DFT results

When the band of the antisymmetric Si-Cl stretch of Cl bonded to Si (one mode per cell) at the reacting site after the step SiH2Cl2(g) → SiHCl2* + H* (at two bonded surface atoms (bare Ge and bare Ge)) on otherwise H-covered Si(110) (1.3 nm² cell) is calculated with r²SCAN+rVV10 (remark: not checked against measurements; this method's intensities are noisy on Si and Ge, and weak ones by twofold or more; the product may have lower forms), the IR intensity per cell with the field normal to the surface is 0.0 km/mol.

We ran DFT-PBEsol on the band of the Si-O stretch of O bonded to Hf and Si (one mode per cell) at the reacting site after the step O-H* + Hf(OMe)4 → O-Hf(OMe)3* + MeOH on OH-terminated α-cristobalite SiO2(101) with 4.9 single Si-OH groups per nm² (1.6 nm² cell) (remark: not checked against measurements; the product may have lower forms; rough, from few k-points) and found that its in-plane infrared intensity Ix + Iy per cell is 150 km/mol.

When the band of the Si-F stretch of F bonded to Si (the lower in wavenumber of 2 such; 4 modes per cell) on amorphous Si3N4 with 4.3 F and 4.3 NH per nm² (1.2 nm² cell) is calculated with r²SCAN+rVV10 (remark: not checked against measurements; one small patch, and a learned potential made the glass; less sure, as it couples to atoms that were held), the IR intensity per cell with the field normal to the surface is 74 km/mol.